Simulation summary

transition-state theory on optB88-vdW//r2SCAN+rVV10 gives the reaction Hf(NMe2)4 → Hf(NMe2)3* + NMe2* (Hf(NMe2)4 = tetrakis(dimethylamido)hafnium) on bare Ir(111) (1.02 nm² cell, gas at 10 Pa) (remark: r2SCAN+rVV10 missed its lab check on sticking probabilities; crowded by its periodic images; the saddle may be that of another motion; with estimated vibrations) a log10(k/s⁻¹) from the adsorbed state at 250 °C of 6.4.
transition-state theory on optB88-vdW//r2SCAN+rVV10 predicts that the reaction [C3H7O]* + Ru(EtCp)2 → EtCp* + [C3H7O]Ru(EtCp) (Ru(EtCp)2 = bis(ethylcyclopentadienyl)ruthenium) at a full inhibitor layer of isopropanol (bound by iPrOH → C3H7O* + ½ H2; 3.4 per nm²), less one molecule per cell, on bare Cu(111) slab (1.48 nm² periodic slab, gas held at 10 Pa) (remark: not checked against measurements; a lower path may exist; an inhibitor lifts off the surface, over an unknown barrier; from a constrained structure, not a true saddle; the true top may be higher; with estimated vibrations) has a log10(k/s⁻¹) from the adsorbed state at 250 °C of -15.2.
transition-state theory on optB88-vdW//r2SCAN+rVV10 predicts that the reaction Ru(dmbd)(CO)2* + H2 → Ru(dmbd)(CO)(H2)* + CO on amorphous MoO3 with 4.1 OH per nm² (a model of molybdenum's native oxide), carrying the product of Ru(dmbd)(CO)3 → Ru(dmbd)(CO)2* + CO (1.46 nm² cell, gas at 10 Pa) (remark: not checked against measurements; from a constrained structure, not a true saddle; its electronic state is in doubt; one patch of a glass that a learned potential made; the precursor's own reaction is doubtful; with estimated vibrations) has a log10(k/s⁻¹) from the adsorbed state at 250 °C of 2.2.
transition-state theory on r2SCAN+rVV10 gives the reaction Ru(tmm)(CO)3 → Ru(tmm)(CO)2* + CO (Ru(tmm)(CO)3 = tricarbonyl(trimethylenemethane)ruthenium) at a full inhibitor layer of butylphosphonic acid (bound by BuPO3H2 + OH* → PC4H10O3* + H2O; 4.7 per nm²) on amorphous Ta2O5 surface with an OH density of 4.7 nm⁻² (1.27 nm² periodic slab, gas held at 10 Pa) (remark: not checked against measurements; a structure isn't fully relaxed; from a constrained structure, not a true saddle; one patch of a glass that a learned potential made; other bonds change too; the inhibitors move aside, over an unknown barrier; the slab has a lower form; with estimated vibrations) a log10(k/s⁻¹) from the adsorbed state at 250 °C of -80.9.
transition-state theory on ωB97M-V//r2SCAN+rVV10 predicts that the reaction O-[C3H9Si]* + Ir(MeCp)(chd) → O-Ir(chd)* + [C3H9Si]MeCp (Ir(MeCp)(chd) = (1,3-cyclohexadiene)(methylcyclopentadienyl)iridium) at a full inhibitor layer of (dimethylamino)trimethylsilane (bound by SiMe3(NMe2) + H* → SiC3H9* + C2H7N; 0.7 per nm²) on amorphous SiO2 with a methylated surface, used as a model of SiOCH, having 2.8 Si-CH3 and 1.4 OH per square nanometer (1.45 nm² periodic slab, gas held at 10 Pa) (remark: not checked against measurements; a higher saddle may lie on the way; one patch of a glass that a learned potential made; the slab may have a lower form; with estimated vibrations) has a log10(k/s⁻¹) from the adsorbed state at 250 °C of -20.3.
transition-state theory on ωB97M-V//r2SCAN+rVV10 predicts that the reaction Ge-H* + Si3H8 → Ge-SiH2(SiH3)* + SiH4 on Si0.5Ge0.5(100)-2×1 surface with one hydrogen atom bonded to each end of every dimer (1.22 nm² periodic slab, gas held at 10 Pa) (remark: r2SCAN+rVV10 missed its lab check on sticking probabilities; one random arrangement of the alloy; with estimated vibrations) has a log10(k/s⁻¹) from the adsorbed state at 250 °C of -9.9.
transition-state theory on rev-vdW-DF2//r2SCAN+rVV10 gives the reaction Hf(NMe2)4 → C8H23HfN4* + H* (by C-H scission; Hf(NMe2)4 = tetrakis(dimethylamido)hafnium) at a full inhibitor layer of imidazole (bound by imidazole → C3H3N2* + ½ H2; 6.1 per nm²), less one molecule per cell, on bare W(110) slab (1.48 nm² periodic slab, gas held at 10 Pa) (remark: not checked against measurements; the inhibitors move aside, over an unknown barrier; with estimated vibrations) a log10(k/s⁻¹) from the adsorbed state at 250 °C of -8.6.
transition-state theory on rev-vdW-DF2//r2SCAN+rVV10 gives the reaction HfCl4 → HfCl3* + Cl* at a full inhibitor layer of butyl(dimethylamino)dimethylsilane (bound by SiMe2(nBu)(NMe2) + H* → SiC6H15* + C2H7N; 2.5 per nm²), less one molecule per cell, on amorphous HfO2 surface with an OH density of 6.7 nm⁻² (1.19 nm² periodic slab, gas held at 10 Pa) (remark: not checked against measurements; an unconfirmed saddle; one patch of a glass that a learned potential made; with estimated vibrations) a log10(k/s⁻¹) from the adsorbed state at 250 °C of -2.5.
transition-state theory on rev-vdW-DF2//r2SCAN+rVV10 gives the reaction HfCp(NMe2)3 → C11H22HfN3* + H* (by C-H scission; HfCp(NMe2)3 = (cyclopentadienyl)tris(dimethylamido)hafnium) at a full inhibitor layer of octylphosphonic acid (bound by OctPO3H2 → PC8H18O3* + ½ H2; 5.7 per nm²), less one molecule per cell, on bare Ru(0001) slab (1.57 nm² periodic slab, gas held at 10 Pa) (remark: not checked against measurements; from a constrained structure, not a true saddle; the inhibitors move aside, over an unknown barrier; the reference layer relaxed to a lower form; with estimated vibrations) a log10(k/s⁻¹) from the adsorbed state at 250 °C of -60.5.
transition-state theory on rev-vdW-DF2//r2SCAN+rVV10 gives the reaction [C5H4N]* + MoCl5 → Cl* + [C5H4N]MoCl4* at a full inhibitor layer of pyridine (bound by pyridine → C5H4N* + ½ H2; 5.2 per nm²) on bare TaN(100), cubic phase, distorted (1.54 nm² periodic slab, gas held at 10 Pa) (remark: not checked against measurements; a structure isn't fully relaxed; each molecule is taken to wait as the bound ion; from a constrained structure, not a true saddle; the adsorbed precursor is ionized, so this holds only at about one per cell; the ideal slab's distortion is peculiar to this cell; the reference layer relaxed to a lower form; with estimated vibrations) a log10(k/s⁻¹) from the adsorbed state at 400 °C of -29.8.
transition-state theory on optB88-vdW//r2SCAN+rVV10 predicts that the reaction Hf(NMe2)4 → C8H23HfN4* + H* (by C-H scission; Hf(NMe2)4 = tetrakis(dimethylamido)hafnium) at a full inhibitor layer of butanethiol (bound by BuSH → C4H9S* + ½ H2; 7.0 per nm²), less one molecule per cell, on bare Rh(111) (0.99 nm² cell, gas at 10 Pa) (remark: not checked against measurements; a surface atom is drawn up, over an unknown barrier; from a constrained structure, not a true saddle; its electronic state is in doubt; r2SCAN+rVV10's magnetism here may be an artefact; the reference layer relaxed to a lower form; with estimated vibrations) has a log10(k/s⁻¹) from the adsorbed state at 250 °C of -30.4.
transition-state theory on rev-vdW-DF2//r2SCAN+rVV10 predicts that the reaction CoCp2 → C10H9Co* + H* (by C-H scission; CoCp2 = bis(cyclopentadienyl)cobalt) at a full inhibitor layer of butanethiol (bound by BuSH → C4H9S* + ½ H2; 6.1 per nm²) on bare Co(0001) slab (1.47 nm² periodic slab, gas held at 10 Pa) (remark: not checked against measurements; a surface atom is drawn up, over an unknown barrier; from a constrained structure, not a true saddle; its electronic state is in doubt; with estimated vibrations) has a log10(k/s⁻¹) from the adsorbed state at 250 °C of -42.4.
transition-state theory on rev-vdW-DF2//r2SCAN+rVV10 predicts that the reaction Hf(NEtMe)4 → C12H31HfN4* + H* (by C-H scission; Hf(NEtMe)4 = tetrakis(ethylmethylamido)hafnium) on disordered RuO2 layer on Ru(0001), with 3.8 OH per nm² (a model of ruthenium's native oxide) (1.57 nm² cell, gas at 10 Pa) (remark: this method missed its lab check on sticking probabilities; a lower, reacted state exists; a structure isn't fully relaxed; includes a change of the surface's moments; includes a rearrangement of the surface; its electronic state is in doubt; one patch of a glass that a learned potential made) has a log10(k/s⁻¹) from the adsorbed state at 250 °C of 12.4.
transition-state theory on ωB97M-V//r2SCAN+rVV10 gives the reaction [C5H7O2]* + Zr(NMe2)4 → NMe2* + [C5H7O2]Zr(NMe2)3* (Zr(NMe2)4 = tetrakis(dimethylamido)zirconium) at a full inhibitor layer of acetylacetone (enol) (bound by Hacac + OH* → C5H7O2* + H2O; 3.0 per nm²) on hydroxylated ZrO2(-111) in the monoclinic phase, with 4.5 bridging OH/nm² (1.33 nm² periodic slab, gas held at 10 Pa) (remark: not checked against measurements; a higher saddle may lie on the way; an unconfirmed saddle; with estimated vibrations) a log10(k/s⁻¹) from the adsorbed state at 250 °C of -17.9.
transition-state theory on rev-vdW-DF2//r2SCAN+rVV10 predicts that the reaction N-H* + CCTBA → N-Co2(CO)6(C6H10·H)* (with further changes of bonds; CCTBA = dicobalt hexacarbonyl tert-butylacetylene) on a-Si3N4 slab terminated by NH2 (4.3 nm⁻²) and NH (4.3 nm⁻²) (1.16 nm² periodic slab, gas held at 10 Pa) (remark: this method missed its lab check on sticking probabilities; a higher saddle may lie on the way; a lower path may exist; a lower, reacted state exists; its edge-sharing tetrahedra may be unusually reactive; one patch of a glass that a learned potential made; the slab has a lower form; with estimated vibrations) has a log10(k/s⁻¹) from the adsorbed state at 250 °C of -6.5.
transition-state theory on rev-vdW-DF2//r2SCAN+rVV10 predicts that the reaction O-H* + HfCp(NMe2)3 → O-Hf(NMe2)3* + CpH (HfCp(NMe2)3 = (cyclopentadienyl)tris(dimethylamido)hafnium) on dimerized Si(100)-(2×1) slab bearing one OH per dimer along one side of the row and one H per dimer along the other (1.18 nm² periodic slab, gas held at 10 Pa) (remark: this method missed its lab check on sticking probabilities; a higher saddle may lie on the way; a lower path may exist; with estimated vibrations) has a log10(k/s⁻¹) from the adsorbed state at 250 °C of 4.9.